{"compound": "ordered In₀.₅Ga₀.₅As", "space_group": "R-3m, rhombohedral", "method": "GGA-PBE", "volume [Å³/atom]": 21.7}
{"compound": "Ba3Zr2NbO9", "space_group": "P4/mmm", "method": "GGA-PBEsol", "volume [Å³/atom]": 14.3}